| compound | space group | system | method | remark | result |
|---|---|---|---|---|---|
| TiGeO4 | I-4m2 | +2.4% biaxial strain in the (001) plane | PBEsol | - | hole effective mass (harmonic mean over directions) 1.662 mₑ; strain-induced change in total energy 10.58 meV per atom; average in-plane stress (tensile positive) 6.439 GPa |
| tetragonal RbMg₄As₃ | #123 | - | TASK | - | hole effective mass (harmonic mean over directions) 0.808 mₑ |
| rhombohedral BaMgTe₂ | #166 | - | rMS-RPBEl | - | hole effective mass (harmonic mean over directions) 0.342 mₑ |
| rhombohedral MgY₂HfO₆ | #146 | - | r²SCAN | doubtful: two programs disagree under PBEsol | hole effective mass (harmonic mean over directions) 1.585 mₑ |
| monoclinic Mg₄ZnCdSe₆ | #12 | - | r²SCAN | - | hole effective mass (harmonic mean over directions) 0.856 mₑ; shear modulus (VRH average) 38.31 GPa; Hill-averaged Young's modulus 96.89 GPa; VRH Poisson's ratio 0.265; longitudinal acoustic velocity (polycrystalline average) 4.886 km s⁻¹ |
| rhombohedral CsK₃H₄S₄ | #160 | - | PBEsol | - | hole effective mass (harmonic mean over directions) 0.948 mₑ; elastic stiffness c11 23.04 GPa; elastic stiffness c12 15.80 GPa; elastic stiffness c13 8.68 GPa; elastic stiffness c33 15.25 GPa; elastic stiffness c44 8.47 GPa |
| monoclinic Rb₅InC₂O₆F₂ | #6 | - | PBEsol | doubtful | hole effective mass (harmonic mean over directions) 1.916 mₑ |
| tetragonal Sr₃CaAu₂Sb₂ | #115 | - | r²SCAN | - | hole effective mass (harmonic mean over directions) 0.138 mₑ; frequency of the highest optical mode at Γ in the computed cell 176.0 cm^-1; ΔH_mix relative to Sr₂AuSb (Fm3̄m) and Ca₂AuSb (Fm3̄m) 9.272 meV per atom |
| cubic LiYNiSi | #216 | - | TASK | - | hole effective mass (harmonic mean over directions) 0.329 mₑ |
| IrPSe | P213 | - | PBEsol | - | hole effective mass (harmonic mean over directions) 0.465 mₑ; shear modulus (VRH average) 119.6 GPa; Hill-averaged Young's modulus 297.9 GPa; elastic stiffness c11 410.1 GPa; elastic stiffness c12 87.49 GPa |
| monoclinic Li₂Al₂SSe₃ | #5 | - | mTASK | doubtful | hole effective mass (harmonic mean over directions) 0.820 mₑ |
| tetragonal BaSrCu₄O₄ | #119 | - | TM | doubtful | hole effective mass (harmonic mean over directions) 1.578 mₑ |
| CsRbLiInH6 | P3m1 | - | mBEEF | doubtful: the cell isn't fully relaxed | hole effective mass (harmonic mean over directions) 1.004 mₑ |
| tetragonal In₄GaP₅ | #82 | - | r2SCAN+D3(BJ)-ATM | - | hole effective mass (harmonic mean over directions) 0.187 mₑ |
| tetragonal Zn₄Se₃Te | #121 | - | LDA | - | hole effective mass (harmonic mean over directions) 0.189 mₑ |
| trigonal SrHfNb₂O₈ | #164 | - | PBEsol | - | hole effective mass (harmonic mean over directions) 3.266 mₑ; shear modulus (VRH average) 18.52 GPa; Hill-averaged Young's modulus 51.23 GPa; elastic stiffness c11 121.2 GPa; elastic stiffness c12 80.39 GPa |